r²SCAN-D4/SMD//B3LYP-D4 predicts that the aqueous oxidation of the Si-Si bond of Si(SiH3)(OH)2-SiH3 (a cluster model of silicon) by HO2⁻ (6 further explicit waters, etchant at 1 mol/L, multistep oxidation) (remark: this method missed its lab check; the change with temperature is unreliable) has a log10 of the per-bond transition state theory rate in s⁻¹ at 80 °C in 1 M etchant of 7.3.

DFT (r2SCAN) predicts that Cd-site-doped CdTe (F-43m) with 9.0×10²⁰ In atoms per cm³ (6.25% of that sublattice) (periodic dopant array, charge state q = 0, cell fixed to the undoped r2SCAN+rVV10 lattice, no SOC) (remark: not checked against measurements; its carriers are neither clearly free nor bound) has a computed shift in bandgap energy from the undoped to the doped crystal (host-like band edges) of -0.177 eV.